First-principles data

Ti6SnSb2, (10-10) slab, ca. 12 Å thick, in the ordered crystal's own setting, outermost Ti sites occupied by Hf | PBEsol+DMFT | computed band gap 0.00 eV